Q: What does PBEsol+SOC + Boltzmann transport give for bcc W(110) capped with a thin melt-quenched SiO2 layer (layer areal density 40 atoms/nm², average of 2 samples, 114 Å² in-plane cell) (remark: the same calculation in r2SCAN missed its lab check; a learned potential made the layer)?
A: The 1 − p, with p the Fuchs specularity parameter (0 for specular reflection) is 0.683, the Δρ·d per surface, thick-film limit, averaged over current directions is 10.77 μΩ cm nm, the resistivity increase due to surface scattering times film thickness, per surface, for thick films carrying current along [001] is 12.71 μΩ cm nm and the resistivity increase due to surface scattering times film thickness, per surface, for thick films carrying current along [1-10] is 8.83 μΩ cm nm.

Q: What does LAK + Boltzmann transport give for a rough surface formed by placing 0.25 ML of NiAl atoms on randomly chosen lattice sites atop CsCl-structure NiAl(110) (2 structures sampled and averaged, surface repeat unit of 93 Å²) (remark: the same calculation in r2SCAN missed its lab check on pure metals)?
A: The 1 − p, with p the Fuchs specularity parameter (0 for specular reflection) is 0.671, the Δρ·d per surface, thick-film limit, averaged over current directions is 9.34 μΩ cm nm, the resistivity increase due to surface scattering times film thickness, per surface, for thick films carrying current along [001] is 7.08 μΩ cm nm and the resistivity increase due to surface scattering times film thickness, per surface, for thick films carrying current along [1-10] is 11.59 μΩ cm nm.

Q: What does PBEsol+SOC + Boltzmann transport give for bcc W(110) capped with a thin melt-quenched Al2O3 layer (layer areal density 48 atoms/nm², average of 2 samples, 114 Å² in-plane cell) (remark: the same calculation in r2SCAN missed its lab check; a learned potential made the layer)?
A: The 1 − p, with p the Fuchs specularity parameter (0 for specular reflection) is 0.570, the Δρ·d per surface, thick-film limit, averaged over current directions is 8.99 μΩ cm nm, the resistivity increase due to surface scattering times film thickness, per surface, for thick films carrying current along [001] is 9.94 μΩ cm nm and the resistivity increase due to surface scattering times film thickness, per surface, for thick films carrying current along [1-10] is 8.04 μΩ cm nm.

Q: What does r²SCAN + Boltzmann transport give for hcp Ru(0001) with an ordered adlayer of one O atom per two primitive surface cells (p(2×1) pattern, 13 Å² surface cell) (remark: this method missed its lab check; the layer's order was imposed)?
A: The 1 − p, with p the Fuchs specularity parameter (0 for specular reflection) is 0.323 and the one surface's contribution to (ρ − ρ0)d in a thick film is 2.31 μΩ cm nm.

Task: estimate the LAK + Boltzmann transport result for Al-terminated θ-CuAl2(101) with a flat, clean surface (cut with its top layer 1.19 Å above the next (Al) layer, primitive surface cell) (remark: the same calculation in r2SCAN missed its lab check on pure metals).
Answer: 1 − p, with p the Fuchs specularity parameter (0 for specular reflection) 0.953, Δρ·d per surface, thick-film limit, averaged over current directions 14.56 μΩ cm nm, resistivity increase due to surface scattering times film thickness, per surface, for thick films carrying current along [010] 16.10 μΩ cm nm, resistivity increase due to surface scattering times film thickness, per surface, for thick films carrying current along [10-1] 13.02 μΩ cm nm, unrelaxed 1 − p, with p the Fuchs specularity parameter (0 for specular reflection) 0.997 and surface-scattering contribution to the resistivity–thickness product per surface, thick-film limit, for fully diffuse scattering (p = 0) 15.29 μΩ cm nm

Task: estimate the r²SCAN + Boltzmann transport result for Si-terminated MnP-type NiSi(001) roughened by a half-monolayer strip of its own atoms between two straight steps (cut with its top layer 0.59 Å above the next (Ni) layer, steps about 15.3 Å apart, 103 Å² surface cell) (remark: this method missed its lab check on pure metals; the bare face reconstructs in a wider cell).
Answer: 1 − p, with p the Fuchs specularity parameter (0 for specular reflection) 0.404, Δρ·d per surface, thick-film limit, averaged over current directions 7.14 μΩ cm nm, single-surface contribution to Δρ·d in a thick film with [010] current parallel to the steps 7.84 μΩ cm nm and single-surface contribution to Δρ·d in a thick film with [100] current transverse to the steps 6.47 μΩ cm nm

Task: estimate the r²SCAN + Boltzmann transport result for S adatom on CsCl-type RhAl(110), one per surface cell (surface cell area 100 Å²) (remark: this method missed its lab check on pure metals; a wider cell would probably scatter more).
Answer: 1 − p, with p the Fuchs specularity parameter (0 for specular reflection) 0.319, Δρ·d per surface, thick-film limit, averaged over current directions 9.03 μΩ cm nm, resistivity increase due to surface scattering times film thickness, per surface, for thick films carrying current along [001] 10.28 μΩ cm nm, resistivity increase due to surface scattering times film thickness, per surface, for thick films carrying current along [1-10] 7.84 μΩ cm nm, σ_diff per defect 21.8 Å² and defect-induced increase in the resistivity-thickness product, scaled to a defect density of 1 nm⁻² 6.16 μΩ cm nm

Task: estimate the r²SCAN + Boltzmann transport result for bcc Mo(110) with 8.0 F atoms per nm², deposited at random and annealed (mean of 2 samples, 112 Å² surface cell) (remark: this method missed its lab check).
Answer: 1 − p, with p the Fuchs specularity parameter (0 for specular reflection) 0.564, Δρ·d per surface, thick-film limit, averaged over current directions 5.94 μΩ cm nm, resistivity increase due to surface scattering times film thickness, per surface, for thick films carrying current along [001] 6.79 μΩ cm nm and resistivity increase due to surface scattering times film thickness, per surface, for thick films carrying current along [1-10] 5.09 μΩ cm nm

Q: What does PBEsol + Boltzmann transport give for O deposited randomly on bcc W(100) to an areal density of 16.2 atoms nm⁻² and annealed (2 structures sampled and averaged, surface repeat unit of 161 Å²) (remark: the same calculation in r2SCAN missed its lab check; the bare face reconstructs in this cell)?
A: The 1 − p, with p the Fuchs specularity parameter (0 for specular reflection) is 0.712 and the one surface's contribution to (ρ − ρ0)d in a thick film is 12.31 μΩ cm nm.

Task: estimate the PBEsol + Boltzmann transport result for fcc Al(100) slab with one C adsorbate atom per surface supercell (surface cell area 128 Å²) (remark: the same calculation in r2SCAN missed its lab check).
Answer: 1 − p, with p the Fuchs specularity parameter (0 for specular reflection) 0.366, one surface's contribution to (ρ − ρ0)d in a thick film 3.88 μΩ cm nm, σ_diff per defect 37.9 Å² and defect-induced increase in the resistivity-thickness product, scaled to a defect density of 1 nm⁻² 4.01 μΩ cm nm

Q: What does PBEsol + Boltzmann transport give for fcc Ir(100) with 0.5 ML of Ir adatoms on random lattice sites (2 structures sampled and averaged, surface repeat unit of 118 Å²) (remark: the same calculation in r2SCAN missed its lab check)?
A: The 1 − p, with p the Fuchs specularity parameter (0 for specular reflection) is 0.841 and the one surface's contribution to (ρ − ρ0)d in a thick film is 6.18 μΩ cm nm.

Task: estimate the LAK + Boltzmann transport result for Si-terminated fluorite CoSi2(111) with 4.1 Cl atoms per nm², deposited at random and annealed (mean of 2 samples, cut with its top layer 0.77 Å above the next (Co) layer, 147 Å² surface cell) (remark: the same calculation in r2SCAN missed its lab check on pure metals).
Answer: 1 − p, with p the Fuchs specularity parameter (0 for specular reflection) 0.818 and one surface's contribution to (ρ − ρ0)d in a thick film 15.59 μΩ cm nm